First-principles data

Within r2SCAN, Sc at the (10-11)[1-210] symmetric tilt grain boundary in hcp Ru (solute in place of Ru, solute density per area 7.6 nm⁻²) is found to have a shortest Sc-Ru distance of 2.57 Å, a shortest Sc-Sc distance of 2.70 Å, a Bader charge of the Sc solute of 1.45 e and an expansion normal to the boundary, relative to the clean one of 0.26 Å.